ZnTe (space group F-43m) doped with 2.8×10²⁰ cm⁻³ Na occupying 1.56% of the Zn sublattice, ordered neutral dopants, r2SCAN+rVV10 lattice parameters of the pristine host, spin-orbit coupling neglected by LAK on r2SCAN geometries (remark: not checked against measurements) -> shift of the valence band maximum on doping, referenced to the host atomic cores 0.049 eV, unfolded spectral weight of the valence band maximum 93 %, VBM weight on Na 0.1 %, CBM shift upon doping, with host-core alignment 0.027 eV, spectral weight retained by the conduction band edge 96 %, projection of the CBM state onto Na 0.0 %
1.3×10²¹ cm⁻³ Mg-doped SiC (polytype 4H, P63mc, C-site dopant fraction 2.78%), periodic array of neutral dopants, site beside 4 Si (quasi-cubic), at the undoped r2SCAN lattice, site symmetry 1, no spin-orbit coupling by LAK on r2SCAN geometries (remark: not checked against measurements; another form is close in energy, and other methods may prefer it) -> shift of the valence band maximum on doping, referenced to the host atomic cores -0.127 eV, unfolded spectral weight of the valence band maximum 87 %, VBM weight on Mg 0.2 %, CBM shift upon doping, with host-core alignment 0.110 eV, spectral weight retained by the conduction band edge 75 %, projection of the CBM state onto Mg 1.2 %